First-principles data

When Pb<sub>3</sub>Zn<sub>2</sub>S<sub>5</sub> (I-4m2) is calculated with LAK, the average electron effective mass is 1.07 m0.